Computed values

Within LAK on r²SCAN geometries, Sn-doped InAlP2 (P-4m2, 3.12% of Al sites substituted, 3.4×10²⁰ cm⁻³) (ordered alloy, periodic array of neutral dopants, at the undoped r2SCAN lattice, no spin-orbit coupling) (remark: not checked against measurements) is found to have a Sn contribution to the conduction band minimum of 1.6 % and a spin splitting at the bottom of the conduction band (E_minority − E_majority) of 0.007 eV.